{"compound": "IrP₃H₆", "space_group": "P3̄1m, no. 162", "method": "r²SCAN", "volume [Å³/atom]": 13.9}
{"compound": "Cs2TiGa2As4", "space_group": "P42/mcm", "method": "r2SCAN+rVV10", "shear modulus [GPa]": 23.8, "Young's modulus [GPa]": 58}
{"compound": "KCoMn2S4", "space_group": "P2/c", "method": "r²SCAN", "remark": "the magnetic order is undecided", "net moment [μB/atom]": 0.75}
{"compound": "GeTe₂", "space_group": "I4̄2d, no. 122", "method": "HSEsol", "net moment [μB/atom]": 0.00}
{"compound": "CdSrSiS₄", "space_group": "I4̄, no. 82", "method": "r²SCAN", "net moment [μB/atom]": 0.00}
{"compound": "CuMgCa", "space_group": "Pnma, no. 62", "method": "GGA-PBE", "volume [Å³/atom]": 23.0}
{"compound": "AlPt₂LaGe", "space_group": "P4/nmm, no. 129", "method": "r²SCAN", "energy of formation [eV/atom]": -1.11}
{"compound": "Sn₃Ni₈Mn₃Mg₂", "space_group": "Pm3̄m, no. 221", "method": "r²SCAN", "lead of parallel spins with both orders on one structure [meV per magnetic atom]": 36.1, "change of the lead of parallel spins for each 1% more volume [meV per magnetic atom]": -0.50, "excess volume of parallel spins over the opposed order [%]": -0.08, "size of the moments with parallel spins over that in the opposed order": 1.03}
{"compound": "ZrGe2", "space_group": "Cmcm", "method": "GGA-PBE", "shear modulus [GPa]": 72.4, "Young's modulus [GPa]": 178}
{"compound": "RuVCl6", "space_group": "C2", "method": "r2SCAN+U+rVV10", "volume [Å³/atom]": 22.4}
{"compound": "Au₂Li₇As₃", "space_group": "P3̄m1, no. 164", "system": "no spin", "method": "r²SCAN", "theoretical band gap [eV]": 0.00}
{"compound": "BaS₂O₇", "space_group": "P2/c, no. 13", "method": "r²SCAN", "theoretical least direct gap [eV]": 6.24}
{"compound": "Mo₃NbO₁₁", "space_group": "Cm, no. 8", "method": "r²SCAN", "density [g/cm³]": 4.45, "energy above competing phases [meV/atom]": 23, "cohesive energy [eV/atom]": 5.90, "states at Fermi level [per eV per atom]": 0.19}
{"compound": "LuYN2", "space_group": "P4/mmm", "method": "r2SCAN+rVV10", "volume [Å³/atom]": 13.9}
{"compound": "CdLiF₃", "space_group": "R3c, no. 161", "method": "r2SCAN+D4", "energy of formation [eV/atom]": -2.74}
{"compound": "SnLiKAs₂", "space_group": "I4̄m2, no. 119", "method": "HSEsol", "theoretical least direct gap [eV]": 0.76, "density [g/cm³]": 4.20}